r2SCAN+rVV10 gives a sheet of SnSiTe3 [P-31m] (1 layer) a cleavage energy of 0.31 J/m2. PET-MAD-S 1.6+D3(BJ) (machine-learned potential) gives a sheet of Sr2CaI6 [C2/m] (1 layer) a cleavage energy of 0.17 J/m2.